First-principles data

GaP (F-43m) with Al on 3.12% of the Ga sites (7.7×10²⁰ cm⁻³), periodic array of neutral dopants, at the undoped r2SCAN lattice, no spin-orbit coupling by TASK on r2SCAN geometries (remark: the same calculation in HSE06 missed its lab check) -> theoretical dopant-induced band-gap change ΔEg between host-derived band edges 0.005 eV
β-Ga₂O₃:Ta (C2/m) with [Ta] = 3.2×10²¹ cm⁻³ (8.33% of the Ga sites), neutral dopant in a periodic supercell, site coordinated by 6 O, undoped r2SCAN lattice parameters, Cs site symmetry, without SOC by r2SCAN (remark: the same calculation in HSE06 missed its lab check; dopant states pin the Fermi level, so the carrier count is an estimate) -> theoretical dopant-induced band-gap change ΔEg between host-derived band edges 0.204 eV
cubic SrTiO₃ (Pm-3m) with Si/(Si+Ti) = 6.25% (1.0×10²¹ cm⁻³), periodic charge-neutral doping, pristine r2SCAN lattice constants, SOC not included by TASK on r2SCAN geometries (remark: the same calculation in HSE06 missed its lab check) -> theoretical dopant-induced band-gap change ΔEg between host-derived band edges -0.043 eV
AlP (F-43m) with C on 1.56% of the Al sites (3.8×10²⁰ cm⁻³), periodic array of neutral dopants, at the undoped r2SCAN lattice, no spin-orbit coupling by TASK on r2SCAN geometries (remark: not checked against measurements; other states lie between the host-like edges) -> theoretical dopant-induced band-gap change ΔEg between host-derived band edges -0.026 eV
Zn-doped GaSb (F-43m, 6.25% of Ga sites substituted, 1.1×10²¹ cm⁻³), ordered neutral dopants, r2SCAN+rVV10 lattice parameters of the pristine host, spin-orbit coupling neglected by r2SCAN (remark: the same calculation in HSE06 missed its lab check) -> theoretical dopant-induced band-gap change ΔEg between host-derived band edges 0.016 eV
Be-doped Ge (Fd-3m, 3.4×10²⁰ cm⁻³, 0.781 at.% substitutional Be), periodic charge-neutral doping, pristine r2SCAN lattice constants, SOC not included, using the L-valley conduction band edge by LAK on r2SCAN geometries (remark: the same calculation in HSE06 missed its lab check) -> theoretical dopant-induced band-gap change ΔEg between host-derived band edges -0.049 eV
GaN (P63mc) with Zr on 1.39% of the Ga sites (6.1×10²⁰ cm⁻³), periodic array of neutral dopants, at the undoped r2SCAN lattice, no spin-orbit coupling by r2SCAN (remark: the same calculation in HSE06 missed its lab check) -> theoretical dopant-induced band-gap change ΔEg between host-derived band edges 0.040 eV
α-Ga2O3 (R-3c) with Ti on 6.25% of the Ga sites (2.6×10²¹ cm⁻³), periodic array of neutral dopants, at the undoped r2SCAN lattice, site symmetry 1, no spin-orbit coupling by TASK on r2SCAN geometries (remark: not checked against measurements; another form is close in energy, and other methods may prefer it; other states lie between the host-like edges) -> theoretical dopant-induced band-gap change ΔEg between host-derived band edges 0.256 eV
heavily doped AlP (F-43m) with 3.12% substitution of Al by C ([C] = 7.6×10²⁰ cm⁻³), periodic charge-neutral doping, pristine r2SCAN lattice constants, SOC not included by r2SCAN (remark: not checked against measurements) -> theoretical dopant-induced band-gap change ΔEg between host-derived band edges -0.030 eV
hexagonal 2H-MoS₂ (P63/mmc) with S sites 1.56% occupied by P (5.8×10²⁰ dopants/cm³), non-SOC calculation, bulk layered phase, ordered array of charge-neutral dopants, undoped lattice constants from r2SCAN+rVV10 by HSE06 on r2SCAN+rVV10 geometries (remark: this method missed its lab check) -> theoretical dopant-induced band-gap change ΔEg between host-derived band edges -0.109 eV
InN (hexagonal, P63mc) with 6.25% S occupancy on the N site (2.0×10²¹ cm⁻³), periodic charge-neutral doping, pristine r2SCAN lattice constants, SOC not included by LAK on r2SCAN geometries (remark: the same calculation in HSE06 missed its lab check) -> theoretical dopant-induced band-gap change ΔEg between host-derived band edges 0.042 eV
GaSb (F-43m) with Be on 1.56% of the Ga sites (2.7×10²⁰ cm⁻³), periodic array of neutral dopants, at the undoped r2SCAN+rVV10 lattice, no spin-orbit coupling by r2SCAN (remark: the same calculation in HSE06 missed its lab check) -> theoretical dopant-induced band-gap change ΔEg between host-derived band edges 0.013 eV